Simulation summary

Ag on the Si site at the (011) twin boundary in C54 TiSi2, Γ = 1/1.13 atoms/nm², orthorhombic axes labelled so that a < b < c; DFT-PBEsol (remark: not checked against measurements); E_seg,min (from a substitutional site in bulk TiSi2, negative if bound): -0.36 eV
aqueous reaction H2O + H16OSi10 (SMILES O[Si]12[SiH2][SiH]3[SiH2][SiH]([SiH2][SiH]([SiH2]3)[SiH2]1)[SiH2]2) → H18O2Si10 (SMILES O[Si]1(O)[SiH2][SiH]2[SiH2][SiH]([SiH3])[SiH2][SiH]([SiH2]2)[SiH2]1), 1 M undissociated species in pure water, implicit solvent only; LC-ωPBE-D3(BJ)/SMD//B3LYP-D4 (remark: checked against only a few measurements); free energy of reaction ΔG_r (T = 25 °C): -41.7 kJ/mol
H-terminated Si0.5Ge0.5(100)-(2×1) surface with one H per dimer atom, etch step (*Ge)SiH3 + H(g) → *Ge• + SiH4(g) (H• breaking the last Si-Ge back bond, from the Si side; once the site has reacted with 2 H2), site with one Si atom initially bonded to three H (1.48, 1.48, 1.49 Å) and one Ge (2.39 Å), 1.22 nm² surface cell; RPBE//r2SCAN+rVV10 (remark: not checked against measurements; its electronic state is in doubt; one random arrangement of the alloy); E_rxn, isolated reactants to isolated products: -2.14 eV; ΔE_rxn (separated reactants → adsorbed products, before desorption): -1.96 eV; E_des of the gaseous product: -0.18 eV
fcc Ir Σ5 (210)[001] symmetric tilt grain boundary with Cl segregant, sitting substitutionally on Ir positions, solute excess counted as 1.21 solute atoms per nm²; r2SCAN + Landauer transport (remark: this method missed its lab check on pure metals' clean boundaries; may not be converged); solute contribution to the specific grain boundary resistance: 0.046 fΩ m²; specific resistance: 0.504 fΩ m²; R̄: 50.8 %; Landauer conductance per unit area: 1.009 ×10¹⁵ S/m²
sigma-phase Nb2Al; rev-vdW-DF2; formation enthalpy: -0.28 eV atom⁻¹
Ta(CH3O)3(NH2)* dissociation into Ta(CH3O)3* + NH2* on the nitrogen-terminated (10-11) surface of ε-TaN; harmonic transition-state theory on rev-vdW-DF2 (remark: this method missed its lab check on barriers); log₁₀ of the forward rate constant k_f (s⁻¹) at 200 °C: 6.1; log₁₀ of the forward rate constant k_f (s⁻¹) at 300 °C: 7.6; log₁₀ of the forward rate constant k_f (s⁻¹) at 400 °C: 8.7; log10 of the reverse rate coefficient in s⁻¹ per surface site at 300 °C, for unit coverages of the reacting species: 4.4
H⁺ elimination from IrHF2⁺ in vacuum to yield IrF2; ωB97M-V//ωB97X-D3(BJ) (remark: not checked against measurements; unsure, as CCSD(T) disagrees); dissociation energy D_0: 5.65 eV
amorphous InGaZnO4, Zn atom (bonded to 4 O; 3.67 Å from the defect) at an O vacancy holding one H (charge +1; as H on metal; the missing O was bonded to 2 In and 2 Zn; nearest metals Zn at 1.9 Å, In at 2.0 Å, In at 2.4 Å, Zn at 2.5 Å and Zn at 3.8 Å); LAK on r2SCAN geometries (remark: such values missed their lab check; a learned potential made the glass); ⁶⁷Zn quadrupolar coupling constant C_Q: 31.0 MHz
Gd/Nb co-doped tetragonal HfO2 (P42/nmc) with 12.5% Gd and 12.5% Nb on the cation sites, fully relaxed, single Hf24Gd4Nb4O64 SQS; HSE06 on r2SCAN+rVV10 geometries (remark: not checked against measurements; 4f levels left out); ΔE_HOMO relative to the polar Pca2_1 phase, aligned at the anions: -0.07 eV; conduction band edge relative to that of the polar Pca21 phase, with levels aligned at the anions: 0.16 eV
SiH2I2 adsorbed on clean Si(100)-(2×2), primitive cell, buckled dimers, undissociated, 0.85 molecules/nm²; rev-vdW-DF2//r2SCAN+rVV10 (remark: the same calculation in r2SCAN+rVV10 missed its lab check; at best metastable, as a reacted form is lower in r2SCAN+rVV10); adsorbate binding energy E_b (more negative = stronger binding): -0.80 eV
a-InGaZnO (In:Ga:Zn = 1:1:4), Ga atom (bonded to 4 O at 1.82 to 1.86 Å), non-defective cell, melt-quench realization 1; HSE06 on r2SCAN geometries (remark: such values missed their lab check; a learned potential made the glass); ⁷¹Ga quadrupolar coupling constant C_Q: -12.5 MHz
interstitial S inside the layer in free-standing monolayer WSSe (Janus 2H); r2SCAN+rVV10; ground-state charge for electron chemical potential at midgap: 0.00 e
rutile germanium dioxide (space group P42/mnm, #136), substitutional P impurity at the O site (P_O); DFT (r2SCAN); shortest P–Ge separation, defect charge -1: 2.09 Å; distance of the P atom from the lattice site, charge -1: 0.55 Å
Co (cobalt) (space group P63/mmc, #194), decohesion at a (0001) layer of interstitial nitrogen atoms, 4.78 N atoms/nm² (1 per 4 primitive surface cells), charge-neutral supercell, cleaved between atomic layers 1.98 Å apart, N on the relaxed cleavage surface; DFT-PBEsol; Bader charge on N: -0.82 e; closest N-Co contact: 1.747 Å; z(N) − z(topmost host atom): 0.96 Å; N site moment, m(N): 0.07 μB
4H-silicon carbide, substitutional Mo impurity at the Si site (Mo_Si), 4H polytype, quasicubic silicon site, +2 charge state, defect density 1 × 10²⁰ cm⁻³, without phonon-electron scattering; r2SCAN + T-matrix and Boltzmann transport (remark: this method missed its lab check on dopants that give free carriers); average defect scattering rate of 2 THz phonons from mass contrast alone: 0.50 ns⁻¹; average defect scattering rate of 3 THz phonons from mass contrast alone: 3.5 ns⁻¹; average defect scattering rate of 4 THz phonons from mass contrast alone: 19 ns⁻¹; average defect scattering rate of 6 THz phonons from mass contrast alone: 330 ns⁻¹; average defect scattering rate of 8 THz phonons from mass contrast alone: 92 ns⁻¹; average defect scattering rate of 12 THz phonons from mass contrast alone: 60 ns⁻¹
iron–barium neutral-atom pair in isolation, lowest electronic state found, head-on collision, vs. center-of-mass energy; scalar-relativistic MP2 (remark: not checked against measurements; less sure, as one determinant describes the pair poorly); apsis of the collision at 1 eV: 2.108 Å
diffusion of the interstitial O along the Σ3 (111)[1-10] symmetric tilt grain boundary in CsCl-type IrAl; RPBE (remark: not checked against measurements); segregation energy relative to the same defect in bulk IrAl (negative = favourable): -2.23 eV
H⁺ fragment ion production via e⁻ + SbH2Cl → SbHCl + H⁺ + 2e⁻ in the gas phase; PBE0-D3(BJ)//ωB97X-D3(BJ) (remark: not checked against measurements); 0 K thermochemical limit for the reaction: 16.24 eV
the aqueous cleavage of the Si-Si bond of SiH-Si at a corner of a ten-atom cage cut from silicon and capped with H, as on a (111) face (a cluster model of silicon) by HF2⁻, 3 further explicit waters, etchant at 1 mol/L, associative path; ωB97M-V/C-PCM//B3LYP-D4 (remark: this method missed its lab check); Gibbs free energy of the reactant complex relative to the separated reactants at 25 °C: 38.8 kJ/mol; ΔG‡(TS1) relative to separated reactants (Si–F formation + 2 H transfers, 25 °C): 75.0 kJ/mol; free energy of the adduct intermediate relative to the isolated reactants at 25 °C: 64.0 kJ/mol; ΔG‡ measured from the separated reactants at 25 °C (TS2: Si–Si scission and H transfer): 118.5 kJ/mol; ΔG of the product complex vs. separated reactants (25 °C): -35.2 kJ/mol
Si-terminated fluorite CoSi2(100) roughened by a half-monolayer strip of its own atoms between two straight steps, step spacing ≈ 15.0 Å, surface cell area 113 Å²; PBEsol + Boltzmann transport (remark: the same calculation in r2SCAN missed its lab check on pure metals; the bare face reconstructs in this cell); non-specularity 1 − p of electron scattering (0 if specular): 0.471; current-direction-averaged slope of film resistivity versus inverse thickness per surface, thick-film limit: 7.78 μΩ cm nm; Δρ·d per surface (thick-film limit, current along [011], parallel to the steps): 4.14 μΩ cm nm; per-surface coefficient of the 1/thickness term in thick-film resistivity along [01-1], across the steps: 11.38 μΩ cm nm
gaseous Zn(tBu)2, name: bis(tert-butyl)zinc; PBE0-D3(BJ)//ωB97X-D3(BJ) (remark: not checked against measurements); adiabatic IE: 7.04 eV
[In(NH3)2(H2O)4]³⁺(aq) + NH3(aq) ⇌ [In(NH3)3(H2O)3]³⁺(aq) + H2O; ωB97M-V/C-PCM//B3LYP-D4 with no outer waters (remark: the same calculation in ωB97M-V/SMD missed its lab check); common logarithm of the equilibrium binding constant at 25 °C: 8.3
gallium–platinum neutral-atom pair in isolation, lowest electronic state found, relative to the separated-atom limit; scalar-relativistic LDA (remark: not checked against measurements); E_int at R = 0.35 Å: 8350.8 eV; E_int at R = 0.4 Å: 5694.4 eV; E_int at R = 0.45 Å: 4013.6 eV; E_int at R = 0.5 Å: 2880.0 eV; E_int at R = 0.6 Å: 1506.1 eV; E_int at R = 0.7 Å: 828.3 eV
gas-phase fragmentation pathway [CaS]⁺ → [S]⁺ + Ca; ωB97M-V//ωB97X-D3(BJ) (remark: not checked against measurements); dissociation energy D_0: 7.06 eV
gas-phase reaction SiH2Cl2 + HF → SiH2FCl + HCl; PBE0-D3(BJ); magnitude of the imaginary vibrational frequency at the first-order saddle point: 258 1/cm; TS F-H bond distance (cleaving bond): 1.018 Å; TS Si-Cl bond distance (cleaving bond): 2.339 Å; transition-state Cl-H bond length (bond being formed): 1.733 Å; transition-state Si-F bond length (bond being formed): 1.943 Å
splitting of surface-bound SiH into hydrogen and silicon adatoms on the (110) face of molybdenum already carrying 7.1 SiCl per square nanometer, supercell area of 1.12 nm²; r2SCAN+rVV10//rev-vdW-DF2 (remark: the same calculation in rev-vdW-DF2 missed its lab check on clean surfaces' barriers; the barrier may be far too high, as the top wasn't joined to the reactant; no saddle, as the path falls straight to the products); proposed-path barrier height above the adsorbed initial state: 1.88 eV; E_max(proposed path) − E(separately adsorbed products): 1.10 eV
thermal ALD of Rh on Rh(211) from [RhCl(CO)2]2, then N2H4, doses: 10 Pa for 2 s then 100 Pa for 10 s, with 5 s purges; a mean-field microkinetic model on rev-vdW-DF2 (worse than guessing on published processes) (remark: this model missed its lab check; every site acts as a step edge in the model; the model has no sink for the precursor's carbon, so any that stays limits growth; self-limited growth); net Rh atom uptake per ALD cycle at 100 °C: 4.9 atoms/nm²; net Rh atom uptake per ALD cycle at 200 °C: 5.6 atoms/nm²
single-silanol-terminated (101) surface of α-cristobalite SiO2 with a hydroxyl density of 4.9 nm⁻², etch step (*O)SiF3 + HBr(g) → *OH + SiBrF3(g) (HBr breaking the last Si-O back bond; once the site has reacted with 2 HF), cell area 1.63 nm²; HSE06-D3(BJ)//r2SCAN+rVV10 (remark: not checked against measurements); E(separated products) − E(separated reactants): 0.45 eV; ΔE (separated reactants → adsorbed products): 0.03 eV; desorption energy of the gas-phase product: 0.42 eV
gas-phase ion-pair formation e⁻ + AsHPh → AsPh⁺ + H⁻ + e⁻; r2SCAN-D4//ωB97X-D3(BJ) (remark: not checked against measurements); 0 K thermochemical limit for the reaction: 9.96 eV
a-InGaZnO (In:Ga:Zn = 4:1:1), O atom (bonded to 3 In; to 4 In without the defect; 3.67 Å from the defect) at an O vacancy (charge 0; the missing O was bonded to 4 In; nearest metals In at 1.7 Å, In at 1.9 Å, In at 2.4 Å, In at 2.7 Å and In at 3.5 Å); DFT (r2SCAN) (remark: not checked against measurements; a learned potential made the glass; with the core hole its sign may differ); initial-state oxygen 1s core-electron binding energy minus its mean value in the film without defects: -0.09 eV; O 1s binding energy shift without final-state effects, relative to the same atom in the absence of the defect: -0.18 eV
hydroxylated m-HfO2(-111) slab with 2.3 singly coordinated and 2.3 bridge-bonded OH groups per nm² of surface, N atom (bonded to 2 C and Hf, and to Hf of the surface) of intact adsorbed HfCp(NMe2)3, adsorbed at an areal density of 0.76/nm²; HSE06 ΔSCF on r2SCAN+rVV10 geometries (remark: its lab check passed, but had no case like this); N 1s BE (vs. E_vac of the adsorbate-free surface, one-point calibration to experiment): 403.62 eV
delta-ZnCl2 (100), ligand transfer Cl* + H(Me2amd) → Me2amd* + HCl (Me2amd = N,N'-dimethylacetamidinate), which hands Me2amd to a top Zn atom (originally bonded to 4 Cl), 1.82 nm² supercell; RPBE//r2SCAN+rVV10 (remark: not checked against measurements); reactant adsorption energy before reaction (negative means binding): -0.04 eV; reaction energy ΔE = E(separated products) − E(separated reactants), lowest-energy surface structure found: 1.02 eV